DFT results

| Compound | Symmetry | Case | Functional | Remark | Result | experiment |
|---|---|---|---|---|---|---|
| Zr2As3P | Pm, monoclinic | - | PET-OMAD-S (machine-learned potential) | - | shear modulus (Hill average) 73.93 GPa; Young's modulus (Hill average) 183.2 GPa | - |
| B2NP | R3m, rhombohedral | (11-20) slab, 7.2 Å film | LDA | - | electron affinity 5.12 eV | - |
| IrPdSi2 | Pmn21 | Zn substituting for Pd, 12.5% Zn | PBEsol | - | lattice constant a 3.518 Å; lattice constant b 5.432 Å; lattice constant c 5.999 Å; mean distance from the doped site to its 10 nearest neighbours 2.636 Å; change in volume per atom 0.127 % | - |
| Ta2Nb3CN4 | I4/mmm, tetragonal | (1 1 0) slab, 8.8 Å film | PET-OMat-S (machine-learned potential) | - | surface energy 1.06 J/m² | - |
| SrCu2O2 | I41/amd | - | PBEsol | - | lattice constant a 5.419 Å; lattice constant c 9.779 Å; density 5.706 g/cm³; mean distance to the nearest neighbour 1.953 Å; mean distance from Sr to its 6 nearest neighbours 2.617 Å | a = 5.48 Å (single crystal, X-ray diffraction), density 5.54 g/cm³ (single crystal, X-ray density, X-ray diffraction) |
| TiMoAl6 | C2/m, monoclinic | - | EAM (force field) | doubtful: it relaxed to a cell whose proportions differ from the given one's by over 8% | shear modulus (Hill average) 20.71 GPa; Young's modulus (Hill average) 54.72 GPa | - |
| AuGa2 | Fm-3m | (111) surface, 3.5 Å film | PBEsol+D3 | - | density of states within about 0.2 eV of the Fermi level 0.372 states/eV per atom | - |
| TiSn3Se8 | P-3m1 | neutral Sn vacancy (site 2 of 2), 36-atom cell, from the pure elements | LDA | doubtful: it includes the strain energy of another functional's geometry | formation energy 3.02 eV | - |
| CdZn5S3Se3 | P3m1, trigonal | substitutional Ga on the Zn site (site 5 of 5), 5% Ga | r2SCAN | doubtful: the moment doesn't fit the electron count, so bands are partly filled on this k-mesh | net spin moment of the cell 0.556 μB; largest spin moment on one atom 0.148 μB | - |
| scheelite-type bismuth orthoarsenate | - | (0 0 1) slab, 8.7 Å film | SevenNet-0 (machine-learned potential) | - | surface energy 0.44 J/m² | - |
| La4Al3GaO12 | R-3, rhombohedral | - | MACE-MPA-0 (machine-learned potential) | - | formation energy -3.31 eV per atom | - |
| YSc2InN4 | I-4m2, tetragonal | neutral vacant In site, 32-atom cell | PBEsol | - | mean outward shift of the defect site's first shell of neighbours 0.108 Å; largest shift of a host atom 0.113 Å | - |